compound & case & method & remark & result \\
\hline
beryllium–gallium neutral-atom pair in isolation & ΔE = E$_{pair}$ − ΣE_atom, lowest electronic state identified & scalar-relativistic CCSD(T) & not checked against measurements & E$_{int}$ at R = 0.1 Å 8753.8 eV; E$_{int}$ at R = 0.125 Å 6090.3 eV; E$_{int}$ at R = 0.15 Å 4421.5 eV; E$_{int}$ at R = 0.2 Å 2515.8 eV; E$_{int}$ at R = 0.25 Å 1547.3 eV; E$_{int}$ at R = 0.3 Å 1017.9 eV \\
chlorine–gallium neutral-atom pair in isolation & ΔE = E$_{pair}$ − ΣE_atom, lowest electronic state identified & scalar-relativistic LDA & not checked against measurements & E$_{int}$ at R = 1.1 Å 48.26 eV; E$_{int}$ at R = 1.2 Å 29.86 eV; E$_{int}$ at R = 1.3 Å 17.37 eV; E$_{int}$ at R = 1.4 Å 8.984 eV; E$_{int}$ at R = 1.5 Å 3.434 eV; E$_{int}$ at R = 1.6 Å -0.182 eV \\
an isolated pair of neutral Cs and Lu atoms & lowest electronic state found, relative to the separate atoms & scalar-relativistic MP2 & not checked against measurements & E$_{int}$ at R = 0.4 Å 8385.1 eV; E$_{int}$ at R = 0.7 Å 1273.8 eV; E$_{int}$ at R = 0.8 Å 753.0 eV; E$_{int}$ at R = 0.9 Å 468.2 eV; E$_{int}$ at R = 1 Å 303.0 eV; E$_{int}$ at R = 1.1 Å 200.3 eV \\
an isolated pair of neutral K and Ni atoms & lowest electronic state found, relative to the separate atoms & scalar-relativistic Hartree-Fock & not checked against measurements & E$_{int}$ at R = 1.8 Å 5.610 eV; E$_{int}$ at R = 2 Å 3.871 eV; E$_{int}$ at R = 2.2 Å 2.838 eV \\
cobalt–bismuth neutral-atom pair in isolation & ΔE = E$_{pair}$ − ΣE_atom, lowest electronic state identified & scalar-relativistic PBE0 & not checked against measurements & E$_{int}$ at R = 0.8 Å 494.0 eV; E$_{int}$ at R = 0.9 Å 306.5 eV \\
scandium–gallium neutral-atom pair in isolation & ΔE = E$_{pair}$ − ΣE_atom, lowest electronic state identified & scalar-relativistic LDA & not checked against measurements & E$_{int}$ at R = 1.1 Å 60.55 eV; E$_{int}$ at R = 1.2 Å 38.78 eV; E$_{int}$ at R = 1.3 Å 24.86 eV; E$_{int}$ at R = 1.4 Å 15.94 eV; E$_{int}$ at R = 1.5 Å 10.14 eV; E$_{int}$ at R = 1.6 Å 6.325 eV \\
iodine–iridium neutral-atom pair in isolation & ΔE = E$_{pair}$ − ΣE_atom, lowest electronic state identified & scalar-relativistic LDA & not checked against measurements; lacks spin-orbit coupling, which matters here & E$_{int}$ at R = 1.2 Å 131.1 eV; E$_{int}$ at R = 1.3 Å 82.98 eV; E$_{int}$ at R = 1.4 Å 51.45 eV; E$_{int}$ at R = 1.5 Å 31.07 eV; E$_{int}$ at R = 1.6 Å 17.86 eV; E$_{int}$ at R = 1.8 Å 3.795 eV \\
selenium–rubidium neutral-atom pair in isolation & ΔE = E$_{pair}$ − ΣE_atom, lowest electronic state identified & scalar-relativistic PBE0 & not checked against measurements & E$_{int}$ at R = 1.3 Å 50.36 eV; E$_{int}$ at R = 1.4 Å 34.06 eV; E$_{int}$ at R = 1.5 Å 23.23 eV; E$_{int}$ at R = 1.6 Å 15.99 eV; E$_{int}$ at R = 1.8 Å 7.052 eV; E$_{int}$ at R = 2 Å 2.331 eV \\